DFT results

- elemental silicon (Si), substitutional gallium paired with carbon in an interstitial position (Ga_{Si}–C_{i}), lowest-energy configuration for each charge state: DD-r2SCAN (0/-) CTL above the VBM 0.76 eV, pressure coefficient of the energy separation from the VBM up to the (0/-1) level -6 meV/GPa, pressure dependence of the (0/-1) level depth below EC, d(EC − ET)/dP -11 meV/GPa
- solid In(C9H11F6N2O)(Me)2 (C9H11F6N2O has SMILES CN(C)CCN=C(C=C([O-])C(F)(F)F)C(F)(F)F), type: molecular crystal, space group: P21/c, Z (primitive): 4, model: ordered (actual crystal disordered): r2SCAN+rVV10//rev-vdW-DF2 (remark: the same calculation in rev-vdW-DF2 missed its lab check on differences between like compounds) sublimation energy at 0 K without ZPE 122.9 kJ/mol, enthalpy change on sublimation at 298 K 117.0 kJ/mol
- product complex of the gas-phase ligand exchange SiH3N(CH3)2 + Al(CH3)3 → SiH2(CH3)(N(CH3)2) + AlH(CH3)2, multiplicity: singlet: ωB97X-D3(BJ) interatomic distance R(Si-H) for the bond cleaved during the reaction 2.92 Å, Mayer bond order of the Si–H bond broken in the reaction 0.03, interatomic distance R(Al-C) for the bond cleaved during the reaction 3.54 Å, Mayer bond order of the Al–C bond broken in the reaction 0.00, r(Si–C) for the bond made in the reaction 1.85 Å, Mayer bond order of the Si–C bond formed in the reaction 1.15
- zirconium(IV) oxide (ZrO2) (Pca21), tantalum on the zirconium site (Ta_{Zr}): HSE06 (remark: this method missed its lab check) max. stable charge state q 1 e, q_min (lowest stable charge state) -1 e
- monoclinic hafnium(IV) oxide, iron in an interstitial position (Fe_{i}), charge -1, spin 1/2, about C1 symmetry, nucleus: O with 1 Fe at 2.02 Å and 3 Hf at 2.11 to 2.15 Å, 2.02 Å from the atom with the most spin: PBEsol on HSE06 geometries isotropic ¹⁷O hyperfine constant A_iso -6.41 MHz, ¹⁷O anisotropic hfi parameter (A∥ − a)/2 -2.21 MHz, ¹⁷O NQCC -1.80 MHz, net spin within the atom's Voronoi cell 0.010 electrons
- gas-phase reaction AlH2(NiPr2) → AlH2(NHiPr) + propene: ωB97M(2)//PBE0-D3(BJ) (remark: not checked against measurements) 298 K reaction enthalpy 61.7 kJ/mol
- amorphous In-Ga-Zn oxide (In:Ga:Zn = 4:2:3), Ga atom (bonded to 5 O; 3.72 Å from the defect) at an O vacancy (charge 0; the missing O was bonded to 3 In; nearest metals In at 1.6 Å, In at 2.0 Å, In at 2.2 Å, Ga at 3.0 Å and Zn at 3.2 Å): LAK on r2SCAN geometries (remark: such values missed their lab check; a learned potential made the glass) ⁷¹Ga quadrupole coupling constant (C_Q) 18.0 MHz
- amorphous SiO2 with 4.1 OH/nm², reaction O-H* + PH2(tBu) → O-PH(tBu)* + H2 (PH2(tBu) = (tert-butyl)phosphine), in-plane cell area 1.45 nm²: HSE06-D3(BJ)//r2SCAN+rVV10 (remark: not checked against measurements; one patch of a glass that a learned potential made; the slab has a lower form) reaction energy to the adsorbed products, relative to the separated reactants -0.49 eV, E(separated products) − E(separated reactants) -0.42 eV, desorption energy of the gaseous by-product 0.07 eV
- Si0.5Ge0.5(100)-(2×1) slab with one H adsorbed on each atom of the surface dimers, Si2H6 adsorbed, 1.22 nm² slab cell, gas phase at 10 Pa: transition-state theory on HSE06-D3(BJ)//r2SCAN+rVV10 (remark: not checked against measurements; one random arrangement of the alloy) common logarithm of the fraction of sites occupied by the intact molecule at equilibrium at 250 °C, disregarding reactions -6.8
- clean α-Al2O3(0001), surface Al atom (bonded to 3 O, and to O of the adsorbate; 0.3 Å above the adsorbate-free surface's top heavy atom) beside intact adsorbed MeOH, at a coverage of 0.73/nm²: r2SCAN ΔSCF on r2SCAN+rVV10 geometries ΔEB(Al 2p3/2) relative to the substrate line -0.06 eV, Al 2p3/2 XPS shift due to initial-state effects, measured from the substrate's own peak -0.53 eV, Al 2p3/2 final-state shift vs. the substrate line 0.47 eV
- clean Mo(110), H2O adsorbed on a full inhibitor layer of acetylacetone (enol) (bound by Hacac → C5H7O2* + ½ H2; 3.3 per nm²), in-plane cell area 1.54 nm²: RPBE//r2SCAN+rVV10 (remark: r2SCAN+rVV10 missed its lab check on layers' densities and losses; includes a rearrangement of the surface; the reference surface relaxed to a lower form) molecular adsorption energy, E(surface + molecule) − E(surface) − E(molecule) 0.55 eV
- GaN(0001), with three F for every four top Ga atoms, surface N atom (bonded to 4 Ga; 2.3 Å below the surface's top heavy atom; one of 7 alike): r2SCAN on r2SCAN+rVV10 geometries (remark: the slab has an unscreened polarization field) N Bader charge (ground state) -1.56 e, QTAIM charge of N in the presence of the core hole, including the hole's charge -1.32 e, max–min spread in initial-state N 1s chemical shifts among like atoms 0.05 eV
- SiH3OH on W(110): detailed balance with unit sticking on rev-vdW-DF2 (remark: this method missed its lab check on binding energies; some starts fell apart, so it may be short-lived) log10 k_des(200 °C) in s⁻¹ -12.7, log10 k_des(300 °C) in s⁻¹ -7.5, log10 k_des(400 °C) in s⁻¹ -3.9
- diffusion of the Al self-interstitial along the metastable form of the coincidence interface of NiAl(110) with N-terminated wurtzite AlN(000-1), matched at 8:11 surface cells, rotated by 12.4°, AlN strained by 3.7% and -2.7%: PBEsol (remark: the same calculation in r2SCAN missed its lab check; an idealized interface; the defect's lowest form includes an antisite, and might come apart; the clean interface may be only metastable) E_seg relative to the same defect in bulk NiAl (negative = bound) -5.61 eV
- clean TiN(100) surface, reaction RuCp2 → C10H9Ru* + H* (by C-H scission, with the H going to the surface's N; RuCp2 = bis(cyclopentadienyl)ruthenium) at a full inhibitor layer of acetic acid (bound by AcOH → C2H3O2* + ½ H2; 5.6 per nm²), less one molecule per cell,, 1.78 nm² slab cell, gas phase at 10 Pa: transition-state theory on optB88-vdW//r2SCAN+rVV10 (remark: not checked against measurements; the product can fall back, so it assumes a further step that takes 1 s; with estimated vibrations) log10 of the site-normalized net reaction rate in s⁻¹ at 150 °C, with competing channels neglected -18.5, log10 of the site-normalized net reaction rate in s⁻¹ at 250 °C, with competing channels neglected -16.3, log10 of the site-normalized net reaction rate in s⁻¹ at 350 °C, with competing channels neglected -15.6
- free-standing (001) slab of nonpolar orthorhombic (Pbcn) Hf0.5Zr0.5O2 with 2 cation layers, indexing cell: 5.0 × 5.7 × 5.2 Å, cation order: alternating Hf/Zr planes, adsorbates: none: r2SCAN+rVV10 (remark: not checked against measurements; the film left that phase as it relaxed, and what it became depends on the search) effective CN in cation plane 1, numbered from the surface inward and averaged over both faces 4.9
- Al7BN8 (Cm), chlorine in an interstitial position (Cl_{i}), atomically ordered alloy: r2SCAN (remark: the guest may have taken a host atom's site; this charge state isn't settled) Q_Bader(Cl), q = +3 -0.90 e
- reaction Ru(dmpd)* → Ru(CH3C(CH2)CHC(CH2)CH2)* + H* on Ru(10-15), dmpd: 2,4-dimethylpentadienyl: harmonic transition-state theory on optB88-vdW//rev-vdW-DF2 (remark: the same calculation in rev-vdW-DF2 missed its lab check on barriers) log10 k_fwd (s⁻¹) at 200 °C 6.6, log10 k_fwd (s⁻¹) at 300 °C 7.6, log10 k_fwd (s⁻¹) at 400 °C 8.4, lg(k_rev/s⁻¹) at 300 °C, site-normalised, unit coverages 5.5
- clean Cu(111), band of the skeletal bend at CH bonded to two C (mixed with the bend of CH bonded to two C and Cu; C-C stretch of CH bonded to two C; the 2nd highest in wavenumber of 5 such; one mode per cell) at the reacting site after the step aniline → NHPh* + H* (aniline dissociates at a bond to H), 0.9 nm² per periodic cell: rev-vdW-DF2 (remark: not checked against measurements; the product may have lower forms) infrared intensity per cell for polarization perpendicular to the surface 1.1 km/mol
- zinc-blende cadmium monosulfide (F-43m), germanium on the sulfur site (Ge_{S}): G₀W₀@r2SCAN + r2SCAN relaxation energies (remark: an unsure finite-size correction; not converged with the cell's size; not checked against measurements) (4+/2+) CTL above the VBM 0.88 eV
- gaseous tBuF, name: tert-butyl fluoride: binary-encounter-Bethe (BEB) theory on Hartree-Fock orbitals with an ωB97M-V threshold (remark: not checked against measurements) electron energy at which the ionization cross section peaks 84 eV
- a-HfO2/a-InGa3Zn2O8 stack, O vacancy (charge 0; 2.5 Å into the amorphous InGa3Zn2O8 from the interface; nearest its centre are Zn at 1.6 Å, In at 1.6 Å and Ga at 2.1 Å) in a stack: PBEsol on HSE06 geometries (remark: atoms' shifts narrowly missed their lab check; one small model of the interface) defect-induced chemical shift of the zinc 2p binding energy (initial state, one atom, higher-valued of 2 environments at 3.4 Å from the defect centre) 0.12 eV, initial-state O 1s XPS shift produced by the defect at a single atomic site 3.4 Å from its center 0.08 eV, initial-state O 1s XPS shift produced by the defect at a single atomic site 3.5 Å from its center 0.03 eV
- (Mg, Zr)-codoped AlN in the rocksalt structure (8.33% and 8.33% of cation sites, respectively), zero pressure, one Al40Mg4Zr4N48 SQS: r2SCAN+rVV10 mean atomic charge of Al from Bader analysis 2.54 e, mean atomic charge of Zr from Bader analysis 2.36 e, mean atomic charge of Mg from Bader analysis 1.71 e, mean atomic charge of N from Bader analysis -2.45 e
- electrode reaction [VOF(OH)(H2O)3]⁺ + H⁺ + e⁻ ⇄ [VOF(H2O)4]⁺ in aqueous media: LC-ωPBE-D3(BJ)/SMD//B3LYP-D4 with no outer waters (remark: the same calculation in ωB97M-V/SMD missed its lab check; the method's mean absolute error on like measurements is 0.44 V) E° vs SHE 1.47 V